Simulation summary

## monoclinic hafnium(IV) oxide, C(O), on the O site with 3 Hf neighbours at a mean 2.08 Å, net spin 1 μB at charge +3 and 0 μB at charge +2
HISS results
remark: it has rearranged away from the named sites; one charge is never the lowest (negative U); the spin is unsure; such values missed their lab check
emission width at 0 K (electron capture at charge +3): 0.55 eV